Simulation summary

We ran PBEsol on trigonal Mn2SnF6 in P-31m and found that its unit-cell parameter a is 5.535 Å, its c is 5.044 Å, its calculated density is 4.250 g/cm³, its average nearest-neighbor distance ⟨dNN⟩ is 2.143 Å and its mean nearest-neighbour (NN) distance of manganese for a coordination number of 6 is 2.109 Å. When α-Ta2C in P-3m1 is calculated with PBEsol, the C33 is 525.3 GPa, the C44 is 138.3 GPa, the polycrystalline Poisson's ratio ν (Hill average) is 0.268, the longitudinal acoustic velocity (polycrystalline average) is 5.570 km s⁻¹, the shear sound speed (polycrystalline) is 3.136 km s⁻¹ and the θD from the mean sound velocity is 435.0 K. We ran r2SCAN+rVV10 on a hexagonal Al5Si(10-10) slab in P-62m (thickness t = 8.4 Å) and found that its electronic DOS in a window of about ±0.2 eV centered on the Fermi energy is 0.418 states/eV per atom. We ran DD-PBE0 on triclinic Ga4Al2AsSb5 in P1 and found that its calculated largest energy gap near the Fermi level is 0.832 eV and its calculated E_LUMO − E_HOMO is 0.832 eV. When a neutral phosphorus-on-aluminum antisite (PAl) (4-fold site) in orthorhombic Al2NP in Pmn21 (vs. pure elements, 32 atoms/cell) is calculated with PBEsol, the formation energy is 1.8 eV. We ran PBEsol on Bi substituting for Ge in diamond-cubic Ge in Fd-3m (1 in 32) and found that its electronic DOS in a window of about ±0.4 eV centered on the Fermi energy is 0.189 states/eV per atom. We ran HISS on a monoclinic Pb7Se6Te(0 0 1) slab in C2/m (thickness t = 9.6 Å) and found that its ionization energy is 4.9 eV. We ran TM on monoclinic RhPtPd4 in C2/m and found that its calculated energy gap is 0.0 eV. We ran PBEsol on a monoclinic La2AgP2O(1 1 0) slab in C2/m (thickness t = 12.1 Å) and found that its specific surface energy is 1.1 J/m^2. We ran r2SCAN on a hexagonal Hf3PdNi2Al3(10-10) slab in P-62m (thickness t = 18.0 Å) and found that its electronic DOS in a window of about ±0.2 eV centered on the Fermi energy is 0.467 states/eV per atom. We ran PBEsol on a tetragonal ScTi2PtN(1 0 0) slab in I4/mcm (thickness t = 5.7 Å) and found that its electronic DOS in a window of about ±0.2 eV centered on the Fermi energy is 0.868 states/eV per atom. When monoclinic CrFeSb4 in P2/m is calculated with r2SCAN, the net magnetic moment μ is 0.7 μB/atom. When trigonal Pt2In3 in P-3m1 is calculated with PBEsol, the unit-cell parameter a is 4.543 Å and the c is 5.544 Å. Experimentally, it has a = 4.53, c = 5.51 Å (D5_13). We ran PBEsol on trigonal Ta2TiSiC4 in P3m1 and found that its lowest zone-center optical phonon frequency (negative if imaginary) is 59.54 cm^-1. We ran r2SCAN on Pb2Sn4ZnHgSe8 in C2/m (remark: doubtful: the cell and its end members may not have kept one structure) and found that its ΔE_mix vs. P2/m PbSn2HgSe4 and P2/m PbSn2ZnSe4 is 2.341 meV atom⁻¹. When a rhombohedral AuAg4(10-11) slab in R-3m (thickness t = 9.9 Å) is calculated with vdW-DF-C09, the workfunction is 4.4 eV.